Calculated properties

Task: estimate the r2SCAN ΔSCF result for Si on Hf's site next to Si on Hf's site in HfSiO4 (I41/amd) (charge -2, atom: O with 1 Si at 1.58 Å and 1 Hf at 2.06 Å, 2.2 Å from the defect) (remark: such values missed their lab check).
Answer: O 1s core-level shift relative to the perfect crystal -1.94 eV, initial-state contribution to the O 1s core-level shift relative to the perfect crystal -1.97 eV and ΔE$_B$(O 1s) due to final-state effects (vs. the pristine host) 0.03 eV

Q: What does RPBE ΔSCF on r2SCAN+rVV10 geometries give for an O atom (bonded to 3 Cu of the surface; one of 2 alike) of the adsorbed product of the step O2 → O* + O* (O2 dissociates at its O-O bond) on clean Cu(111) surface (coverage 1.14 per nm²) (remark: not checked against measurements; the product may have lower forms)?
A: The E$_B$(O 1s) + Φ(adsorbate-free surface) − E$_B$(O 1s of O bonded to 2 H in gas-phase H$_2$O) is -6.17 eV.

Q: What does PBEsol ΔSCF on r2SCAN+rVV10 geometries give for an O atom (in C13H17HfO; bonded to C and Hf, and to Mo of the surface) of reacted Hf(MeCp)2Me(OMe) (split into C13H17HfO (on Mo and O) and CH3 (on Mo)) on Mo(110)-(2×1)-O (θ = 1/2, 3-fold hollow sites) (coverage 0.55 per nm²) (remark: not checked against measurements; other products may be lower)?
A: The core-level O 1s binding-energy shift (relative to O bonded to C and Hf in gaseous Hf(MeCp)2Me(OMe), after adding the adsorbate-free surface's work function) is 0.18 eV.

Task: estimate the HSE06 ΔSCF on r2SCAN geometries result for the N–O complex (NP–OP) in zinc-blende InP (charge +1, atom: O with 3 In at 2.22 to 2.23 Å, part of the defect) (remark: such values missed their lab check; one k-point can split like atoms by about 0.3 eV).
Answer: O 1s BE shift referenced to the oxygen-on-phosphorus defect with charge +1 -0.45 eV

Q: What does LAK ΔSCF on r2SCAN geometries give for an O atom (neighbours Zn at 1.92 Å (which has 4 O), Zn at 2.00 Å (4 O), Ga at 2.04 Å (5 O), Ga at 2.05 Å (5 O); 3.74 Å from the defect) at interstitial H (charge -1; as H on metal; nearest metals Ga at 1.5 Å, Ga at 2.6 Å, Ga at 2.8 Å, Ga at 3.1 Å and Zn at 3.1 Å) in amorphous Ga-Zn oxide (Ga:Zn = 2:1) (remark: not checked against measurements; a learned potential made the glass; usually not the lowest form at this charge; includes a lasting rearrangement of the glass; without the cell's charged background, about 0.2 eV higher per unit of positive charge)?
A: The O 1s core-level binding energy shift relative to the O average in the defect-free film is -0.29 eV.

Task: estimate the r2SCAN ΔSCF result for O on As's site next to interstitial H in zinc-blende AlAs (F-43m) (charge +2, atom: O with 1 H at 0.98 Å and 2 Al at 1.93 Å, part of the defect) (remark: such values missed their lab check; one k-point can split like atoms by about 0.3 eV).
Answer: O 1s BE shift referenced to the oxygen-on-arsenic defect with charge +1 1.64 eV, initial-state contribution to the O 1s core-level shift relative to substitutional O on the As site in charge state +1 0.96 eV and O 1s XPS shift due to final-state effects (referenced to oxygen substituting for arsenic in the +1 charge state) 0.68 eV

Q: What does HSE06 ΔSCF on r2SCAN geometries give for the O atom (of those within 4 Å) whose 1s level changes most at interstitial H (charge -1) in amorphous In-Ga oxide (In:Ga = 2:1) (remark: not checked against measurements; a learned potential made the glass; without the cell's charged background, about 0.2 eV higher per unit of positive charge; some sites aren't minima in HSE06; some sites include a lasting rearrangement of the glass; most sites probably have a lower form)?
A: The relative O 1s binding energy (O mean in the defect-free film set to zero), mean across the 6 sites with 3 In + 1 Ga coordination is -0.14 eV and the mean O 1s core-level binding-energy shift over the 4 sites bonded to 4 In (relative to the O mean in the defect-free film) is -0.35 eV.

Task: estimate the r2SCAN ΔSCF on HSE06 geometries result for an O atom (bonded to 1 H at 0.97 Å, 1 Ga at 1.81 Å and 1 Zn at 2.05 Å; bonded to the added H; 5.9 Å into the amorphous InGaZnO4 from the interface) at an O vacancy with added 2 H (charge +4; 5.5 Å into the amorphous InGaZnO4 from the interface) in a stack of amorphous HfO$_2$ film on amorphous InGaZnO$_4$ (remark: atoms' shifts narrowly missed their lab check; one small model of the interface; includes a wider rearrangement of the stack; atoms move off their sites; the passivant doesn't stay bonded at the defect).
Answer: core-level shift (CLS) of O 1s from its mean binding energy inside the pristine (defect-free) amorphous InGaZnO$_4$ 1.90 eV

Task: estimate the r2SCAN ΔSCF result for an O atom (neighbours Ga at 1.86 Å (which has 4 O), In at 2.04 Å (5 O), In at 2.31 Å (5 O); 1.98 Å from the defect) at an O vacancy (charge +2; the missing O was bonded to 1 In and 2 Ga; nearest metals Ga at 2.2 Å, In at 2.2 Å, Ga at 2.8 Å, Zn at 3.0 Å and In at 3.1 Å) in amorphous In-Ga-Zn-O (In:Ga:Zn = 2:3:1) (remark: not checked against measurements; a learned potential made the glass; without the cell's charged background, about 0.2 eV higher per unit of positive charge).
Answer: O 1s core-level binding energy shift relative to the O average in the defect-free film 0.27 eV

Q: What does r2SCAN ΔSCF give for an O atom (neighbours In at 2.04 Å (which has 4 O), In at 2.12 Å (5 O), In at 2.15 Å (5 O); 2.58 Å from the defect) at an O vacancy (charge +2; the missing O was bonded to 3 In; nearest metals In at 2.4 Å, In at 2.5 Å, In at 3.0 Å, Zn at 3.1 Å and In at 3.2 Å) in amorphous In-Ga-Zn-O (In:Ga:Zn = 3:1:1) (remark: not checked against measurements; a learned potential made the glass; without the cell's charged background, about 0.2 eV higher per unit of positive charge)?
A: The O 1s core-level binding energy shift relative to the O average in the defect-free film is 0.25 eV.

Q: What does HSE06 ΔSCF on r2SCAN geometries give for an O atom (neighbours Ga at 1.86 Å (which has 4 O), Zn at 2.03 Å (4 O), Zn at 2.11 Å (4 O), In at 2.27 Å (6 O)) in amorphous In-Ga-Zn-O (In:Ga:Zn = 1:3:2) (defect-free, quenched sample 8) (remark: not checked against measurements; a learned potential made the glass)?
A: The O 1s core-level binding energy shift relative to the O average in the defect-free film is 0.16 eV.

Task: estimate the HSE06 ΔSCF result for an O atom (bonded to 2 Si at 1.59 Å with an angle of 164°; 5.7 Å from the defect's centre; 5.9 Å into the amorphous SiO2 from the other interface) at interstitial H (charge +1; 4.8 Å into the amorphous SiO2 from the interface) in a stack of SiO2 on Si(001) under 1.5% biaxial compression (remark: atoms' shifts narrowly missed their lab check; one small model of the interface).
Answer: core-level shift (CLS) of O 1s from its mean binding energy inside the pristine (defect-free) amorphous SiO$_2$ 0.49 eV

Q: What does LAK ΔSCF on r2SCAN geometries give for an O atom (bonded to 1 Al at 1.93 Å, 2 Hf at 2.10 to 2.16 Å and 1 Mo at 2.33 Å; bonded to the added Al; 1.6 Å into the monoclinic HfO2(010) from the electrode's outer plane) at Al on Mo's site (in the electrode's outer plane) in a stack of monoclinic HfO2(010) between Mo(110) electrodes (remark: atoms' shifts narrowly missed their lab check; one small model of the interface; the shift's zero is unsure by a few tenths of an eV)?
A: The O 1s core-level shift relative to the mean binding energy 3 to 5.5 Å from the metal in defect-free monoclinic HfO$_2$(010) is -0.21 eV.

Q: What does PBEsol ΔSCF on r2SCAN geometries give for the Sn–Ta complex (SnHf–TaHf) in monoclinic HfO$_2$ (P2$_1$/c, No. 14) (charge -1, atom: O with 1 Ta at 1.90 Å, 1 Hf at 2.14 Å and 1 Sn at 2.32 Å, 1.9 Å from the defect) (remark: such values missed their lab check)?
A: The O 1s XPS chemical shift vs. the equivalent site in the defect-free crystal is -0.01 eV and the O 1s BE shift referenced to the mean over O sites in the pristine host is -0.24 eV.

Task: estimate the HSE06 ΔSCF result for an O atom (bonded to 3 Al at 1.75 to 1.86 Å; 2.6 Å from the defect's centre; 4.9 Å into the amorphous Al2O3 from the interface) at an O vacancy with added H (charge +3; 4.7 Å into the amorphous Al2O3 from the interface) in a stack of amorphous Al$_2$O$_3$ film on amorphous In$_3$GaZn$_2$O$_8$ (remark: atoms' shifts narrowly missed their lab check; one small model of the interface; includes a wider rearrangement of the stack; atoms move off their sites; the passivant doesn't stay bonded at the defect).
Answer: core-level shift (CLS) of O 1s from its mean binding energy inside the pristine (defect-free) amorphous Al$_2$O$_3$ 1.45 eV

Q: What does HSE06 ΔSCF on r2SCAN geometries give for an O atom (of a hydroxyl; neighbours Ga at 1.92 Å (which has 5 O), In at 2.21 Å (6 O); H at 0.968 Å; 0.97 Å from the defect) at interstitial H (charge -1; as a hydroxyl; nearest metals Ga at 2.4 Å, In at 2.8 Å, Zn at 2.9 Å, Zn at 3.0 Å and Ga at 3.6 Å) in amorphous In-Ga-Zn oxide (In:Ga:Zn = 3:2:1) (remark: a learned potential made the glass; it may ionize in a larger cell; metals trap two of the electrons, and in HSE06 such forms are almost never as stable as charge +1; includes a lasting rearrangement of the glass; without the cell's charged background, about 0.2 eV higher per unit of positive charge)?
A: The O 1s core-level binding energy shift relative to the O average in the defect-free film is 1.63 eV.

Task: estimate the r2SCAN ΔSCF result for the Ca–Si complex (CaZr–SiZr) in monoclinic ZrO$_2$ (P2$_1$/c, No. 14) (charge -2, atom: O with 1 Si at 1.62 Å, 1 Zr at 2.02 Å and 1 Ca at 2.32 Å, 1.6 Å from the defect) (remark: such values missed their lab check).
Answer: O 1s XPS chemical shift vs. the equivalent site in the defect-free crystal 0.31 eV, O 1s BE shift referenced to the mean over O sites in the pristine host 0.08 eV, initial-state component of the oxygen 1s XPS chemical shift, referenced to the same crystallographic site in the defect-free host -0.33 eV and final-state term of the O 1s CLS (referenced to the equivalent site in the defect-free bulk) 0.64 eV

Q: What does LAK ΔSCF on r2SCAN geometries give for the O atom (of those within 4 Å) whose 1s level changes most at an O vacancy holding one H (charge -1; with two electrons trapped on metals) in amorphous In-Ga-Zn-O (In:Ga:Zn = 10:1:1) (remark: not checked against measurements; a learned potential made the glass; without the cell's charged background, about 0.2 eV higher per unit of positive charge; most sites may ionize in a larger cell; some sites aren't minima in HSE06; some sites include a lasting rearrangement of the glass; most sites are probably less stable than at charge +1)?
A: The relative O 1s binding energy (O mean in the defect-free film set to zero), mean across the 3 sites with 3 In + 1 Zn coordination is -0.15 eV and the mean O 1s core-level binding-energy shift over the 3 sites bonded to 4 In (relative to the O mean in the defect-free film) is -0.27 eV.

Q: What does HSE06 ΔSCF on r2SCAN geometries give for an O atom (neighbours Ga at 1.83 Å (which has 4 O), Ga at 1.86 Å (4 O), Ga at 1.92 Å (5 O)) in amorphous-phase Ga$_2$O$_3$ (defect-free, quenched sample 5) (remark: not checked against measurements; a learned potential made the glass)?
A: The O 1s core-level binding energy shift relative to the O average in the defect-free film is 0.31 eV.

Task: estimate the LAK ΔSCF on r2SCAN geometries result for an O atom (of a hydroxyl; neighbours Ga at 1.88 Å (which has 4 O), In at 2.11 Å (4 O); H at 1.005 Å; 1.0 Å from the defect) at interstitial H (charge +1; as a hydroxyl; nearest metals Ga at 2.4 Å, Ga at 2.5 Å, In at 2.6 Å, Ga at 2.7 Å and In at 3.0 Å) in amorphous In-Ga-Zn-O (In:Ga:Zn = 1:2:1) (remark: a learned potential made the glass; without the cell's charged background, about 0.2 eV higher per unit of positive charge).
Answer: O 1s core-level binding energy shift relative to the O average in the defect-free film 1.66 eV

Q: What does HSE06 ΔSCF on r2SCAN geometries give for an O atom (neighbours Ga at 1.89 Å (which has 4 O), Ga at 1.93 Å (4 O), Ga at 1.97 Å (5 O); 2.45 Å from the defect) at an O vacancy holding two H (charge 0; as two H on metals; the missing O was bonded to 3 Ga; nearest metals Ga at 1.6 Å, Ga at 2.1 Å, Ga at 2.4 Å, In at 3.3 Å and Ga at 3.4 Å) in amorphous In-Ga oxide (In:Ga = 1:1) (remark: not checked against measurements; a learned potential made the glass; includes a lasting rearrangement of the glass)?
A: The O 1s core-level binding energy shift relative to the O average in the defect-free film is 1.03 eV.

Q: What does r2SCAN ΔSCF on HSE06 geometries give for an O atom (bonded to 4 Al at 1.81 to 2.13 Å; 2.3 Å from the defect's centre; 5.0 Å into the amorphous Al2O3 from the interface at the Si face (0001) of 4H-SiC) at an O vacancy (charge 0; 5.3 Å into the amorphous Al2O3 from the interface at the C face (000-1) of 4H-SiC) in a stack of Al$_2$O$_3$/4H-SiC(0001) stack (remark: atoms' shifts narrowly missed their lab check; one small model of the interface; not converged with the cell's size)?
A: The ΔE$_B$(O 1s) relative to the same atom in the defect-free system is 0.12 eV.

Task: estimate the r2SCAN ΔSCF on r2SCAN+rVV10 geometries result for an O atom (bonded to H and C, and to Si of the surface; donating an H bond to N) of intact adsorbed MeOH on amorphous Si$_3$N$_4$ with surface densities of 4.3 F per nm² and 4.3 NH per nm² (coverage 0.86 per nm²) (remark: not checked against measurements; one small patch, and a learned potential made the glass; the surface is metastable, as it has a lower form).
Answer: O 1s core-level shift (CLS) with respect to O bonded to H and C in gas-phase MeOH -0.19 eV, initial-state part of the O 1s shift (relative to O bonded to H and C in gaseous MeOH) 2.00 eV and final-state (screening) part of the O 1s shift (relative to O bonded to H and C in gaseous MeOH) -2.19 eV

Q: What does PBEsol ΔSCF on HSE06 geometries give for an O atom (bonded to 4 Al at 1.77 to 2.11 Å; 4.1 Å from the defect's centre; 4.5 Å into the amorphous Al2O3 from the interface) at an O vacancy (charge +2; 0.4 Å into the amorphous Al2O3 from the interface) in a stack of amorphous Al$_2$O$_3$ film on amorphous InGaZnO$_4$ (remark: atoms' shifts narrowly missed their lab check; one small model of the interface; includes a wider rearrangement of the stack; an unsure alignment; atoms move off their sites)?
A: The core-level shift (CLS) of O 1s from its mean binding energy inside the pristine (defect-free) amorphous Al$_2$O$_3$ is 0.77 eV, the initial-state O 1s CLS vs. the mean line of the defect-free a-Al$_2$O$_3$ interior is 0.82 eV and the final-state relaxation component of the oxygen 1s photoemission shift from the average line inside the amorphous Al$_2$O$_3$ before the defect is introduced is -0.05 eV.

Q: What does r2SCAN ΔSCF on r2SCAN+rVV10 geometries give for a surface O atom (bonded to H and 2 Al, and to Ru of the adsorbate; donating 2 H bonds to O; level with the adsorbate-free surface's top heavy atom; one of 2 alike) beside the adsorbed product of the step O-H* + RuCp2 → O-Ru(C5H5)* + CpH on hydroxyl-covered (0001) face of alpha-Al$_2$O$_3$ bearing 15.3 bridged OH groups per square nanometre (coverage 0.73 per nm²) (remark: its lab check passed, but had no case like this; the product may have lower forms)?
A: The O 1s BE shift from the substrate signal is 1.62 eV and the initial-state contribution to the O 1s core-level shift relative to the substrate peak is 1.30 eV.

Task: estimate the PBEsol ΔSCF on HSE06 geometries result for an O atom (bonded to 2 Ge at 1.77 to 1.80 Å with an angle of 134°; 3.5 Å from the defect's centre; 0.3 Å into the Ge from the interface) at a Ge dangling bond (backed by three Ge) (charge -1; 2.0 Å into the Ge from the interface) in a stack of GeO2 on Ge(001) (model 2) (remark: atoms' shifts narrowly missed their lab check; one small model of the interface).
Answer: ΔE$_B$(O 1s) relative to the same atom in the defect-free system -0.34 eV, ΔE$_B$^initial(O 1s) vs. the same atom without the defect -0.30 eV and final-state contribution to the O 1s core-level shift relative to the same atom without the defect -0.04 eV

Task: estimate the r2SCAN ΔSCF on HSE06 geometries result for an O atom (bonded to 2 Si at 1.62 to 1.63 Å with an angle of 139°; 2.9 Å from the defect's centre; 0.7 Å into the amorphous SiO2 from the Si/SiO2 interface at the channel's upper face) at a Si dangling bond (backed by two Si and one O) with added SH (charge 0; at the Si/SiO2 interface at the channel's upper face) in a stack of film of HfO$_2$ on SiO$_2$-covered Si(001) (remark: atoms' shifts narrowly missed their lab check; one small model of the interface).
Answer: ΔBE of O 1s (reference: mean line inside the a-SiO$_2$ on top of the channel, defect absent) -0.58 eV

Task: estimate the HSE06 ΔSCF on r2SCAN geometries result for the O atom (of those within 4 Å) whose 1s level changes most at an O vacancy holding one H (charge -1; with two electrons trapped on metals) in reduced-density amorphous InGaZnO$_4$ (ρ = 4.75 g cm⁻³) (remark: not checked against measurements; a learned potential made the glass; without the cell's charged background, about 0.2 eV higher per unit of positive charge; most sites may ionize in a larger cell; some sites aren't minima in HSE06; some sites include a lasting rearrangement of the glass; most sites are probably less stable than at charge +1).
Answer: average O 1s binding energy shift of 26 sites with respect to the O average in the defect-free film -0.68 eV, ΔBE(O 1s) relative to the O mean in the defect-free film (min of 26 sites) -1.50 eV, E$_b$(O 1s, highest of 26 sites) − E$_b$(O 1s, defect-free film mean) 0.22 eV, relative O 1s binding energy (O mean in the defect-free film set to zero), mean across the 3 sites with 2 In + 1 Ga coordination -0.42 eV and O 1s core-level shift (CLS) averaged over the 3 sites with 2 In, 1 Ga and 1 Zn as bonded neighbours, referenced to the mean O binding energy in the defect-free film -0.52 eV

Q: What does HSE06 ΔSCF on r2SCAN geometries give for an O atom (neighbours Ga at 1.86 Å (which has 4 O), Ga at 1.87 Å (4 O), In at 2.10 Å (4 O)) in amorphous In-Ga oxide (In:Ga = 1:2) (defect-free, quenched sample 7) (remark: not checked against measurements; a learned potential made the glass)?
A: The O 1s core-level binding energy shift relative to the O average in the defect-free film is 0.09 eV.

Q: What does HSE06 ΔSCF on r2SCAN+rVV10 geometries give for an O atom (in C5H7O2; bonded to C, and to Zn of the surface; accepting an H bond from O) of reacted acetylacetone (enol) (split into C5H7O2 (on Zn) and H (on O)) on fluorinated wurtzite ZnO(10-10), with 11.9 F per nm² (coverage 0.75 per nm²) (remark: not checked against measurements; the surface is metastable, as it has a lower form; other products may be lower)?
A: The core-level shift (CLS) of O 1s with respect to O bound to C in the free acetylacetone molecule is 0.83 eV.

Q: What does LAK ΔSCF on r2SCAN geometries give for an O atom (neighbours In at 2.05 Å (which has 6 O), In at 2.07 Å (6 O), In at 2.29 Å (5 O), In at 2.50 Å (4 O); 3.19 Å from the defect) at an O vacancy holding one H (charge -1; as H on metal; the missing O was bonded to 2 In and 2 Zn; nearest metals In at 1.4 Å, In at 2.3 Å, Zn at 2.4 Å, Zn at 3.1 Å and Zn at 3.1 Å) in amorphous In-Ga-Zn-O (In:Ga:Zn = 2:1:3) (remark: not checked against measurements; a learned potential made the glass; it may ionize in a larger cell; metals trap two of the electrons, and in HSE06 such forms are almost never as stable as charge +1; without the cell's charged background, about 0.2 eV higher per unit of positive charge)?
A: The O 1s core-level binding energy shift relative to the O average in the defect-free film is -0.74 eV.

Task: estimate the LAK ΔSCF on r2SCAN geometries result for an O atom (neighbours Ga at 1.79 Å (which has 4 O), Zn at 1.97 Å (4 O), In at 2.06 Å (5 O); 2.7 Å from the defect) at an O vacancy (charge +2; the missing O was bonded to 2 Ga and 1 Zn; nearest metals Zn at 2.6 Å, Ga at 2.9 Å, Ga at 3.0 Å, Zn at 3.1 Å and Zn at 3.2 Å) in amorphous In-Ga-Zn-O (In:Ga:Zn = 1:1:2) (remark: not checked against measurements; a learned potential made the glass; includes a lasting rearrangement of the glass; without the cell's charged background, about 0.2 eV higher per unit of positive charge).
Answer: O 1s core-level binding energy shift relative to the O average in the defect-free film 0.90 eV